1. NaCr5Se8 (C2/m): r2SCAN hull distance 15 meV/atom, E_coh 3.66 eV per atom, density 5.05 g/cm^3